Computed values

When GeSi7C2 in R3m is calculated with TM, the DOS within ~0.4 eV of EF is 0.099 states/eV per atom. When a (001)-oriented surface of HfGe in #225 (slab thickness = 16.1 Å) is calculated with HSE06, the workfunction is 4.43 eV. We ran HSE06+D3(BJ) on a neutral selenium monovacancy (site 1 of 3) in HfPt4S4Se6 in #12 (periodic cell with 30 atoms) and found that its calculated max. energy gap near EF is 0.458 eV and its calculated occupied-unoccupied gap is 0.458 eV. When the (010) surface of Ba3Al2GeSi in Imm2 (12.5 Å film) is calculated with HSE06, the calculated VBM–CBM gap is 0.00 eV. When a (100)-oriented surface of ZrTiN in #59 (slab thickness = 9.5 Å) is calculated with HISS (remark: doubtful: it includes the strain energy of another functional's geometry), the γ_surf is 2.58 J/m2. We ran rVV10 on a sheet of ordered Hf0.5Zr0.5VS4 in #12 (2 layers thick) and found that its workfunction is 6.03 eV. When a (001) film of Ca2In2Bi3 (about 10 Å thick ({0001} on the underlying hexagonal axes), with Ga for the outermost In) is calculated with LDA, the DOS within ~0.2 eV of EF is 0.519 states/eV per atom. We ran HISS on a (010)-oriented surface of Sr5Si4 in #12 (slab thickness = 4.8 Å) and found that its workfunction is 2.40 eV. We ran PET-OMAD-S (machine-learned potential) on neutral interstitial gallium in AgHg2GaSe4 in #121 (32-atom supercell, referenced to the pure elements) and found that its energy of formation is 1.00 eV. When a silver-on-gold substitution (site 1 of 3) in Sr2Au4ZnAl3 in #21 (1-in-12 replacement) is calculated with r²SCAN, the cell length a is 6.440 angstrom, the cell length b is 6.455 angstrom, the lattice parameter c is 10.27 angstrom, the mean dopant–neighbour distance over the 4 closest atoms is 2.675 angstrom and the ΔV_atom/V_atom is 0.152 %. We ran HSE06 on Ni6Co5Pt in Pm and found that its DOS within ~0.4 eV of EF is 0.299 states/eV per atom, its spin polarization near EF is -31.30 % and its maximum spin magnetic moment on a single atom is 2.203 μ_B. When ScGaAl4N6 in #156 is calculated with r²SCAN, the cell length a is 3.176 angstrom and the lattice parameter c is 15.40 angstrom.